r²SCAN+rVV10 gives MoW6 (Fmmm, No. 69) a density of states within about 0.2 eV of the Fermi level of 0.412 states/eV per atom.

DFT (PBEsol) gives AgAsZn (F-43m, No. 216) a density of states within about 0.2 eV of the Fermi level of 0.131 states/eV per atom, an elastic constant C11 of 90.56 GPa, an elastic constant C12 of 74.64 GPa and an elastic constant C44 of -7.79 GPa.

SCAN gives Nb2Mo2CN3 (P3m1) a density of states within about 0.2 eV of the Fermi level of 0.251 states/eV per atom.

rVV10 gives iron diantimonide (FeSb2) (I4/mcm, No. 140) (remark: not the ground state) a density of states within about 0.2 eV of the Fermi level of 0.831 states/eV per atom, a spin polarisation near the Fermi level of -41.51 % and a largest spin moment on one atom of 2.373 μB.